When bulk HfB (cubic, Fm-3m) is measured, the band gap is 0 eV (a metal, no gap). HISS gives HfB (001) [Cmcm] (9.6 Å slab) a calculated band gap E$_{g}$ of 0.00 eV. HSE06 gives the (010) surface of MnCr2WO8 [Cmmm] (9.6 Å film) (remark: not the ground state) a total magnetic moment per atom of 0.75 Bohr magnetons per atom. r2SCAN gives Pt$_{5}$Ni$_{4}$ (110) [I4/mmm] (5.7 Å slab) a mean nearest-neighbor separation of 2.587 Å, a distance between the top and bottom atomic planes of the slab of 3.661 Å and a shortest interatomic distance of 2.554 Å. r2SCAN gives a substitutional O impurity at the N site (site 1 of 4) in Sn$_{3}$Ge$_{2}$SiN$_{8}$ [R3m] (substitution level 1/32) a unit cell dimension a of 6.077 Å, a length of lattice vector c of 14.82 Å, an average distance from the impurity site to its closest neighbour of 1.734 Å and a relative change in volume per atom of 0.789 %. HSE06 predicts that the (10-10) surface of PbSnS2 [P-3m1] (8.3 Å film) (remark: doubtful: the cells may differ in a second way, such as a distortion that only some of them made, so their differences needn't come from the stated change) has an ionisation energy of 4.57 eV. r²SCAN+D3(BJ) predicts that ZrSe$_{2}$I$_{2}$ [P$\bar{1}$] has a cell volume per atom of 32.4 Å3/atom. HSE06 gives PtRhNiAl$_{3}$ [I4/mmm] an enthalpy of formation of -1.05 eV/atom. r²SCAN+rVV10 gives LiCrSe$_{2}$ (11$\bar{2}$0) [R$\bar{3}$m] (3.7 Å slab) a calculated band gap E$_{g}$ of 0.00 eV. HSE06 gives Cd4SeTe3 [Pm] a calculated largest spacing between adjacent energy levels near the Fermi level of 1.227 eV and a calculated electronic gap between occupied and empty levels of 1.227 eV. PBEsol predicts that K$_{2}$SrCd$_{2}$O$_{4}$ (010) [C2/m] (3.7 Å slab) has an electron affinity (EA) of 1.67 eV. MS1 predicts that In substituting for Cd (site 1 of 3) in Cd3Hg5Se8 [Pm] (1 in 6) (remark: doubtful: it includes the strain energy of another functional's geometry) has a substitution energy of 0.38 eV. HSEsol gives neutral interstitial Te in Sb$_{6}$SSe$_{3}$Te$_{5}$ [P1] (periodic cell with 30 atoms) a calculated largest spacing between adjacent energy levels near the Fermi level of 0.612 eV and a calculated electronic gap between occupied and empty levels of 0.612 eV. r2SCAN gives La$_{3}$RhAl$_{3}$Ge$_{2}$ (10$\bar{1}$0) [P$\bar{6}$2m] (12.5 Å slab) a vacuum work function of 2.56 eV. r2SCAN gives the (10-10) surface of Ni2CuIn2 [P-3m1] (3.6 Å film) a vacuum work function of 4.14 eV. LDA predicts that Rb$_{2}$CaZn$_{2}$SeS$_{3}$ [Cm] has an E$_{mix}$ (ref. Rb$_{2}$CaZn$_{2}$Se$_{4}$ and Rb$_{2}$CaZn$_{2}$S$_{4}$, both C2/m) of -0.395 meV/atom. DD-PBE0 gives a neutral vacant In site in BiInF$_{6}$ [R$\bar{3}$] (periodic cell with 32 atoms) (remark: doubtful) a calculated largest spacing between adjacent energy levels near the Fermi level of 3.656 eV.